Computed values

We ran HISS on a 2D slab of trigonal InGaSeTe in P3m1, trigonal (thickness of 3 layers) and found that its calculated smallest direct gap is 0.965 eV.

When orthorhombic CoAsS in Pmn2<sub>1</sub>, orthorhombic is calculated with PBEsol+DMFT, the largest lasting moment of a d shell in the paramagnet is 0.000 μB and the largest instantaneous moment of a d shell is 1.326 μB.

When a copper atom occupying a magnesium lattice site (CuMg) in trigonal CaMgS<sub>2</sub>O<sub>8</sub> in P-3m1, trigonal (1 out of 6) is calculated with PBEsol+U, the net spin moment of the cell is 1 μB and the largest spin moment on one atom is 0.759 μB.

We ran r²SCAN on a neutral tellurium vacancy (VTe) (site 6 of 6) in monoclinic CdZn<sub>3</sub>STe<sub>3</sub> in Pm, monoclinic (32-atom host supercell, chemical potentials taken from the elemental phases) and found that its defect formation energy is 3.5 eV.